First-principles data

We ran ωB97X-D3(BJ) on the gas-phase protolysis TaH2Cp2(OH) + H2O → TaHCp2(OH)2 + H2 and found that its Ta–H bond distance (reacting bond, first reactant) is 1.77 Å, its Mayer bond order in reactant 1 of the Ta–H bond involved in the reaction is 0.95, its atomic charge of Ta in the first reactant from Hirshfeld population analysis is 0.41 e, its length of the hydrogen–oxygen bond that reacts in the second reactant is 0.96 Å and its Mayer bond order in reactant 2 of the H–O bond involved in the reaction is 1.00.
When an O atom (bonded to 4 In; 3.11 Å from the defect) at an O vacancy holding one H (charge -1; as H on metal; the missing O was bonded to 3 In; nearest metals In at 1.8 Å, In at 2.1 Å, In at 2.4 Å, In at 3.4 Å and In at 3.6 Å) in amorphous indium zinc oxide with an atomic In:Zn ratio of 5:1 is calculated with LAK on r2SCAN geometries (remark: such values missed their lab check; a learned potential made the glass; it may ionize in a larger cell; metals trap two of the electrons, and in HSE06 such forms are almost never as stable as charge +1), the ¹⁷O QCC (C_Q) is -1.73 MHz.
When monoclinic-phase HfO2 (P21/c) with 1.56% of anion sites occupied by S (supercell of Hf32O63S, σij = 0 for all components) is calculated with HSE06, the εr^S (static, mean) is 17.6, the lowest eigenvalue of the clamped static dielectric tensor is 14.8, the second-largest principal static permittivity at constant strain is 18.1 and the largest principal static dielectric constant at fixed strain is 19.9.
When Ti(CH3)Cl3 adsorbed on the CH3CH(CH2)CH3-precovered Al-terminated Al3Ti(110) surface (3.6 CH3CH(CH2)CH3/nm²) (simulation cell of 1.4 nm² in the surface plane) is calculated with r2SCAN+rVV10//rev-vdW-DF2 (remark: the same calculation in rev-vdW-DF2 missed its lab check on clean surfaces), the adsorption energy (negative values indicate binding) is -0.55 eV.
When an ordered monolayer of the carboxylic acid C19H38O2 (R-COOH → RCOO* + H*, R = octadecyl, H* on a surface anion) on bare β-Ga2O3(010) (2.91 molecules/nm², 2 per cell) is calculated with optB88-vdW on rev-vdW-DF2 geometries (remark: not checked against measurements; the uncoated surface has a lower, rebuilt form), the SAM formation energy per molecule vs the unfunctionalized surface and gas-phase precursor (negative if exothermic) is -4.64 eV.
We ran PBEsol on r2SCAN geometries on Sn interstitial in a-WSi2 (initial guess: largest voids, structure relaxed, mean across sites) (remark: the same calculation in r2SCAN missed its lab check; a learned potential made the glass; a lower path may be missing; single hops understate the barrier to diffusion) and found that its min Em (single hop) is 1.02 eV and its solution energy at the transition state of the lowest-barrier hop (bulk Sn reference) is 2.04 eV.
When the near-interface V_Ga-2H complex at Al2SiO5 on GaN(0001) (3.5 Å from the Al2SiO5/Ga-face GaN(0001) interface (interface 1), on the GaN side) is calculated with HISS (remark: one site in one model; not checked against measurements), the total detachment energy of 2 H to free atoms at unchanged charge state 0 is 9.72 eV, the total detachment energy of 2 H to free atoms at unchanged charge state -1 is 9.99 eV and the Eb(2 H), free-atom reference, positive if bound, EF at EC(GaN) is 7.11 eV.
When the bond-cleaving attack of HF, accompanied by H3PO4, on the Si–N bond of the Si3N4 cluster model Si(NH2)F2-N(SiH3)2 in water (3 additional explicit water molecules, 1 M preassociated etchant, associative pathway) is calculated with ωB97M-V/C-PCM//B3LYP-D4 (remark: this method missed its lab check; the change with temperature is unreliable; another of the molecules may react from a side branch more easily; rough, as its top isn't a saddle; ωB97M-V's Si-N barriers are far below those from measured etch rates), the log10 of the Eyring rate constant per bond (s⁻¹) at 80 °C and 1 M preassociated etchant is 6.1 and the log10 of the Eyring rate constant per bond (s⁻¹) at 160 °C and 1 M preassociated etchant is 5.6.
We ran r2SCAN ΔSCF on r2SCAN+rVV10 geometries on a Sb atom (in C6H18ClGaSbSi2; bonded to Ga and 2 Si) of the adsorbed product of the step O-GaCl2* + Sb(SiMe3)3 → O-GaCl(Sb(SiMe3)2)* + SiMe3Cl (earlier: GaCl3 monomer binds at O-H and loses Cl as HCl) on α-cristobalite SiO2(101) with 4.9 Q³ silanols/nm² (adsorbed at a surface density of 0.61 × 10¹⁴ per cm²) (remark: not checked against measurements; the product may have lower forms; less sure, as electrons probably drifted into a level that the hole pulls down) and found that its core-level Sb 3d5/2 binding-energy shift (relative to Sb bonded to 3 Si in gaseous Sb(SiMe3)3) is 0.41 eV and its final-state (screening) part of the Sb 3d5/2 shift (relative to Sb bonded to 3 Si in gaseous Sb(SiMe3)3) is -0.61 eV.
When a Ga atom (bonded to 5 O; 3.93 Å from the defect) at an O vacancy holding two H (charge 0; as two H on metals; the missing O was bonded to 2 Ga and 1 Zn; nearest metals Zn at 1.7 Å, Ga at 1.9 Å, Ga at 2.1 Å, Ga at 3.1 Å and Zn at 3.3 Å) in a-In–Ga–Zn–O with cation ratio In:Ga:Zn = 1:2:1 is calculated with r2SCAN (remark: such values missed their lab check; a learned potential made the glass), the ⁷¹Ga C_Q is 10.3 MHz and the EFG tensor asymmetry is 0.71.
We ran LAK on r2SCAN geometries on an In atom (bonded to 6 O; 3.64 Å from the defect) at an O vacancy holding two H (charge +2; as one H on metal and a hydroxyl; the missing O was bonded to 3 In; nearest metals In at 2.2 Å, In at 2.3 Å, In at 2.4 Å, In at 3.2 Å and In at 3.2 Å) in amorphous form of In2O3 (remark: such values missed their lab check, which had only other elements; a learned potential made the glass) and found that its ¹¹⁵In quadrupole coupling C_Q (eQV_zz/h) is -203 MHz.
We ran RPBE on GB diffusion of S in the Σ5 (210)[001] symmetric tilt GB of fcc Rh (remark: the same calculation in r2SCAN missed its lab check) and found that its Em(S_Rh–V_Rh) along [001] is 0.93 eV, its Em(S_Rh–V_Rh) along [1-20] is 1.25 eV, its Em^[001] (S interstitial/interstitialcy) is 1.04 eV and its Em^[1-20] (S interstitial/interstitialcy) is 1.36 eV.
We ran r2SCAN+rVV10 on rev-vdW-DF2 geometries on an ordered monolayer of the alcohol C18H38O (R-OH → RO* + ½ H2, R = octadecyl) on clean Ir(111) (remark: not checked against measurements; a thicker slab probably binds a little more strongly; a small difference, which magnifies errors) and found that its reaction energy per additional molecule as coverage goes from 3.93 to 4.49 nm⁻² (negative if favourable) is -1.2 eV and its reaction energy per additional molecule as coverage goes from 4.49 to 5.24 nm⁻² (negative if favourable) is 0.0 eV.
When an O atom (neighbours Ga at 2.03 Å (which has 5 O), In at 2.08 Å (4 O), In at 2.14 Å (6 O); 2.39 Å from the defect) at an O vacancy (charge +2; the missing O was bonded to 4 In; nearest metals In at 2.2 Å, In at 2.4 Å, In at 2.6 Å, In at 2.7 Å and In at 3.5 Å) in amorphous indium gallium oxide with an atomic In:Ga ratio of 2:1 is calculated with LAK on r2SCAN geometries (remark: such values missed their lab check; a learned potential made the glass), the ¹⁷O QCC (C_Q) is 3.57 MHz and the EFG tensor asymmetry is 0.45.
We ran HSE06 on an O atom (bonded to 2 Si at 1.59 to 1.62 Å with an angle of 143°; 3.4 Å from the defect's centre; 1.0 Å into the amorphous SiO2 from the interface) at interstitial H (charge +1; 2.3 Å into the amorphous SiO2 from the interface) in a stack of a-Al2O3/a-SiO2 stack (remark: one small model of the interface; includes a wider rearrangement of the stack) and found that its ground-state intrinsic atomic orbital charge q_IAO of O is -0.91 e.
We ran PBEsol on r2SCAN+rVV10 geometries on the Pt(111)/Pca2_1-Hf0.5Zr0.5O2(111)/Pt(111) junction in short circuit (6 cation planes thick, ordered alloy, fcc Pt strained to fit the film, abrupt single-domain model, polarization counted from cubic fluorite, with Y in place of all the outermost cations and 1/2 O removed for each outermost cation at its top interface, polarized away from the top interface) (remark: the same calculation in HSE06 missed its lab check) and found that its Schottky barrier for electrons ΦBn (P away from the contact) is 3.02 eV, its electron injection barrier at the electrode to which the polarization points is 2.12 eV, its hole SBH at the interface on the tail side of the polarization vector is 0.99 eV and its p-type SBH (polarization into the interface) is 1.88 eV.
We ran DD-PBE0 on r2SCAN geometries on Mo interstitial in a-Hf2Si2O5N2 (charge state q = 0, lowest-energy site per supercell, averaged over supercells) (remark: not checked against measurements; a learned potential made the glass) and found that its solution energy relative to an isolated Mo atom is -2.06 eV.
We ran HISS on an As vacancy near the interface of Al2O3 on In0.5Ga0.5As(110) (7.1 Å into the In0.5Ga0.5As from interface 1, the upper (110) face of In0.5Ga0.5As against Al2O3, at a site bonded to 2 Ga + 2 In) (remark: one site in one model; the same calculation in HSE06 missed its lab check) and found that its +1/-1 trap level above the In0.5Ga0.5As valence band edge is 0.83 eV.
We ran DD-PBE0 on the (110) twin boundary in monoclinic HfO2 with Si substituted on a Hf site (charge number 0, interfacial solute concentration of one atom per 1.15 nm^2) (remark: not checked against measurements; the cut leaves faces that lie above the crystal's plain ones) and found that its free-surface minus interface segregation energy per solute atom (Rice-Wang, negative = embrittling), with the solute at its as-cleaved surface site is -0.77 eV.
We ran r2SCAN+rVV10 on the band of the Si-H stretch of SiH bonded to Ge and two Si (2 modes per cell) at the reacting site after the step Si2H6(g) → Si2H5* + H* (at two bonded surface atoms (bare Si and bare Ge)) on otherwise hydrogen-terminated Si(110) surface (lateral cell size 1.3 nm²) (remark: the product may have lower forms) and found that its intensity-weighted centroid of the harmonic frequencies is 2147 cm^-1, its 0→1 transition wavenumber (Morse oscillator estimate) is 2068 cm^-1 and its harmonic frequency with H replaced by D is 1544 cm^-1.
When an additional C atom in a-W2C (one supercell, lowest-energy site, neighbors W 2.07, W 2.14, W 2.14, W 2.15, W 2.20, W 2.21 Å, no zero-point energy) is calculated with PBEsol on rescaled r2SCAN geometries (remark: not checked against measurements; a learned potential made the glass), the ΔE_sol per atom at the most stable site, referenced to diamond is 0.05 eV.
When wurtzite-type AlN with yttrium substituted on 8.33% of the cation sites ((0001) film with εxx = εyy = -3% in the film plane, one Al44Y4N48 SQS supercell, all dipoles reversed together via the layered hexagonal structure) is calculated with r2SCAN+rVV10 (remark: not checked against measurements), the energy of the switched state relative to the initial state, with the dopant sites unchanged is 0.8 meV per formula unit.
We ran r2SCAN on the N dopant at the O site of amorphous In-Zn-O with cation ratio In:Zn = 1:2 (q = -1, nitride configuration, d(N–Zn) = 1.93 Å, d(N–In) = 2.14, 2.18, 2.20 Å) (remark: a learned potential made the glass) and found that its highest harmonic vibrational frequency of the defect atoms (host fixed) is 618 cm^-1 and its Bader charge of that N is -1.55 e.
We ran binary-encounter-Bethe (BEB) theory on G0W0 levels//ωB97X-D3(BJ) on gaseous WCl5(OH) (name: pentachloro(hydroxo)tungsten) (remark: not checked against measurements) and found that its total electron ionization cross section at 100 eV is 23.0 Å², its total electron ionization cross section at 200 eV is 18.0 Å², its total electron ionization cross section at 500 eV is 10.4 Å² and its total electron ionization cross section at 1000 eV is 6.28 Å².
We ran r2SCAN on Co replacing Ir at the coincidence interface of IrAl(110) with O-terminated α-quartz SiO2(0001) (solute coverage 1 atom per 1.27 nm², 10:6 coincidence cell, 0° rotation, SiO2 strained 1.4% and -0.6%) (remark: this method missed its lab check; an idealized interface, with no sites tried inside the SiO2; the partner has distorted; the host has moments that may be an artifact; the conductor would break within itself first; the fracture surfaces are metastable; the bare oxygen-rich face may have a lower form) and found that its Rice-Wang ΔW_sep per solute, solute retained on the cleaved IrAl surface (< 0 embrittling) is 0.28 eV and its change in interfacial work of separation ΔW_sep per area, solute on the IrAl side after fracture is 0.04 J m-2.
When V_O near the interface of orthorhombic Hf0.5Zr0.5O2 with its (100) face on amorphous Al2O3 (in orthorhombic Hf0.5Zr0.5O2, 2.1 Å from interface 2, at a mixed 1Hf/2Zr coordinated site) is calculated with HSE06 (remark: one site in one model; shallow levels aren't counted), the favored charge state at EF = EV of orthorhombic Hf0.5Zr0.5O2 is 2 e and the most stable charge state for EF at the conduction band minimum of orthorhombic Hf0.5Zr0.5O2 is -2 e.
We ran binary-encounter-Bethe (BEB) theory on G0W0 levels//ωB97X-D3(BJ) on gaseous Hf(NEtMe) (name: (ethylmethylamido)hafnium) (remark: not checked against measurements) and found that its total electron ionization cross section at 8 eV is 1.50 Å², its total electron ionization cross section at 10 eV is 3.23 Å², its total electron ionization cross section at 12 eV is 4.77 Å², its total electron ionization cross section at 15 eV is 7.04 Å², its total electron ionization cross section at 20 eV is 10.8 Å² and its total electron ionization cross section at 30 eV is 15.5 Å².
When Cl interstitial in amorphous In-Ga-Zn-O (In:Ga:Zn = 4:1:1) (site-averaged) is calculated with DD-PBE0 + transition-state theory with r2SCAN prefactors (remark: a learned potential made the glass; not checked against measurements; a lower hop is often missed; one hop doesn't show how mobile it is), the log10 Γ for the lowest-barrier hop of Cl to another site, Γ in s⁻¹, q = -1, 100 °C is -8.9, the log10 Γ for the lowest-barrier hop of Cl to another site, Γ in s⁻¹, q = -1, 250 °C is -2.5 and the log10 Γ for the lowest-barrier hop of Cl to another site, Γ in s⁻¹, q = -1, 400 °C is 1.0.
When the abstraction Zn(CH3)2(g) + O(g) → Zn(CH2)(CH3)(g) + OH(g) is calculated with r2SCAN-D4//ωB97X-D3(BJ), the 298 K reaction enthalpy is -33.8 kJ mol⁻¹.
When a C atom (bonded to H, 2 C and Hf; one of 5 alike) of intact adsorbed HfCp(NMe2)3 on clean Pt(111) (adsorbed at a surface density of 0.94 × 10¹⁴ per cm²) is calculated with RPBE ΔSCF on r2SCAN+rVV10 geometries (remark: its lab check passed, but had no case like this; the hole is probably overscreened in this small cell; a charge-transfer final state, so the main line may lie higher), the C 1s binding energy (referenced to the Fermi level, calibrated to one measured line) is 285.08 eV.
We ran r2SCAN+rVV10 on a shorted capacitor of tetragonal (P4mm) PbTiO3 (001) on SrO-ended SrRuO3(001) and under Au(001) (TiO2-ended film 17 cation planes thick, cubic perovskite SrRuO3 and fcc Au in-plane matched to the film, abrupt single-domain, down-polarized state reached by spontaneous switching from up) (remark: not checked against measurements; the top electrode is strained by up to 5.7%; sensitive to the k-mesh; carriers spilled into the film in r2SCAN+rVV10, so barriers and fields reflect a pinned band edge, not the interface) and found that its dielectric displacement at the film centre is 61.2 μC cm⁻².
When W diffusion via vacancies in Ni2Si [Pnma] (at a Ni lattice site with a paired Ni vacancy, cell axes ordered b < a < c) is calculated with r2SCAN, the Bader charge on W at the saddle point is 0.43 e, the W magnetic moment at the saddle point is 0 Bohr magnetons, the relaxation volume at the saddle point is 7.8 Å^3, the closest W-Si contact in the saddle-point configuration is 2.41 Å and the closest W-Ni contact in the saddle-point configuration is 2.59 Å.